Calculated properties

[the Bethe-Salpeter equation (on r2SCAN's bands, from G0W0's gap)] B6O3N4 [P63/m], gap: G0W0: theoretical excitation energy of the lowest bright exciton (using the G0W0 quasiparticle gap) = 6.30 eV